## Ca4Mg (P-421c)
HISS results
calculated energy gap: 0.00 eV

## Sr2Ir (Fm-3m)
rev-vdW-DF2 results
calculated energy gap: 0.00 eV

## Sc4Au3Ge (R-3m)
HSE06 hybrid DFT results
calculated energy gap: 0.00 eV

## Ra2MgF6 (I4/mmm)
HSE12 results
calculated energy gap: 9.13 eV

## Au2Zn2In (P4/mbm)
rev-vdW-DF2 results
calculated energy gap: 0.00 eV

## Co2Ni2Cu, (10-10) film, ≈8-Å-thick layer, indices in the ordered crystal's lattice basis
HSE12s results
calculated energy gap: 0.00 eV

## Nb2VC2 (C2/m), (001) surface, 22.1 Å film
HSE06 hybrid DFT results
calculated energy gap: 0.00 eV

## InGaSSe2 (R3m), sheet, 1-layer
HSE06+D3(BJ) results
calculated energy gap: 1.36 eV

## NaAg11Sb4O16 (P2)
DFT (PBEsol) results
calculated energy gap: 0.00 eV

## Nb4W5 (100) surface (I4/mmm), 4.8 Å thick
DFT (PBEsol) results
calculated energy gap: 0.00 eV

## Hf4TaN4 (I4/m)
HSE06 hybrid DFT results
calculated energy gap: 0.00 eV

## K2Mg2Si2O7 (10-10) surface (P-31m), 8.8 Å thick
r2SCAN+rVV10 results
calculated energy gap: 3.86 eV

## CdMg2S2Se (Cm)
AK13 results
calculated energy gap: 3.36 eV

## Ti2Mo2C3 (P-1)
HSE06 hybrid DFT results
calculated energy gap: 0.00 eV

## Sn2ZnO3 (Pmmn)
HSE06+D3 results
calculated energy gap: 1.55 eV

## K2Pd3Te4 (001) surface (Fmmm), 13.5 Å thick
HISS results
calculated energy gap: 1.15 eV